When an In atom (neighbours O at 2.05, 2.09, 2.10 and 2.11 Å; nearest metal Ga at 2.96 Å; 2.01 Å from the defect) at an O vacancy (charge +1; the missing O was bonded to 3 In; nearest metals In at 1.8 Å, In at 2.0 Å, In at 2.2 Å, Zn at 3.2 Å and Zn at 3.4 Å) in amorphous InGaZnO4 with a low mass density of 4.75 g cm⁻³ is calculated with r2SCAN meta-GGA (remark: a learned potential made the glass; this form is never the stable one in HSE06), the net s spin on the atom (in its PAW sphere) is 0.017 electrons, the net p spin on the atom (in its PAW sphere) is 0.023 electrons and the net d spin on the atom (in its PAW sphere) is 0.012 electrons.
We ran r2SCAN meta-GGA on an In atom (neighbours O at 2.05, 2.08, 2.14, 2.15 and 2.44 Å; nearest metal In at 3.19 Å; 3.5 Å from the defect) at an O vacancy (charge +1; the missing O was bonded to 1 In and 2 Ga; nearest metals Ga at 1.7 Å, Ga at 2.0 Å, In at 2.3 Å, In at 3.5 Å and In at 3.5 Å) in amorphous In-Ga oxide (In:Ga = 1:1) (remark: a learned potential made the glass; this form is never the stable one in HSE06) and found that its net s spin on the atom (in its PAW sphere) is 0.002 electrons, its net p spin on the atom (in its PAW sphere) is 0.001 electrons and its net d spin on the atom (in its PAW sphere) is 0.000 electrons.